DFT (r2SCAN) predicts that hexagonal PtSb2Ti6 [P-62m] has a wavelength of the dip in R(λ) of 450 nm and a reflectance at the local minimum of the reflection spectrum of 49 %.

DFT (r2SCAN) gives Ti3ZnN [Pm-3m] a wavelength of the dip in R(λ) of 560 nm and a reflectance at the local minimum of the reflection spectrum of 49 %.

DFT (r2SCAN) predicts that orthorhombic Ba4Si3Zn [Pmm2] has a wavelength of the dip in R(λ) of 560 nm and a reflectance at the local minimum of the reflection spectrum of 38 %.

r2SCAN+rVV10 predicts that tetragonal Ag2Br7Cs2Tl [I4/mmm] has a wavelength of the dip in R(λ) of 540 nm and a reflectance at the local minimum of the reflection spectrum of 2 %.

DFT (r2SCAN) predicts that orthorhombic Ca3NPt [Pnma] has a wavelength of the dip in R(λ) of 570 nm and a reflectance at the local minimum of the reflection spectrum of 22 %.

DFT (r2SCAN) gives BaMgAuZn2 [Imm2] a wavelength of the dip in R(λ) of 510 nm and a reflectance at the local minimum of the reflection spectrum of 54 %.

DFT (r2SCAN) predicts that cubic CuFe2Se4 [Fd-3m] has a wavelength of the dip in R(λ) of 670 nm and a reflectance at the local minimum of the reflection spectrum of 37 %.

DFT (r2SCAN) predicts that tetragonal FePd3Sc4 [P4/mmm] has a wavelength of the dip in R(λ) of 400 nm and a reflectance at the local minimum of the reflection spectrum of 30 %.

DFT (r2SCAN) gives tetragonal AuPt3Sc2Si4 [P-4m2] a wavelength of the dip in R(λ) of 650 nm and a reflectance at the local minimum of the reflection spectrum of 44 %.

DFT (r2SCAN) predicts that monoclinic Au2Ca2In3Zn [Cm] has a wavelength of the dip in R(λ) of 570 nm and a reflectance at the local minimum of the reflection spectrum of 55 %.

DFT (r2SCAN) gives cubic Ga4Pt13Y6 [Im-3m] a wavelength of the dip in R(λ) of 480 nm and a reflectance at the local minimum of the reflection spectrum of 42 %.

DFT (r2SCAN) gives orthorhombic Cu2Se3 [Fdd2] a wavelength of the dip in R(λ) of 520 nm and a reflectance at the local minimum of the reflection spectrum of 39 %.

DFT (r2SCAN) predicts that tetragonal GaNb2Ru5Si2 [P4/mbm] has a wavelength of the dip in R(λ) of 550 nm and a reflectance at the local minimum of the reflection spectrum of 49 %.

DFT (r2SCAN) gives monoclinic GaMg6Sn5 [P2/m] a wavelength of the dip in R(λ) of 700 nm and a reflectance at the local minimum of the reflection spectrum of 68 %.

DFT (r2SCAN) predicts that cubic CaSrZn4 [F-43m] has a wavelength of the dip in R(λ) of 540 nm and a reflectance at the local minimum of the reflection spectrum of 67 %.

DFT (r2SCAN) gives Sr3Rh4Sb4 [Immm] a wavelength of the dip in R(λ) of 490 nm and a reflectance at the local minimum of the reflection spectrum of 41 %.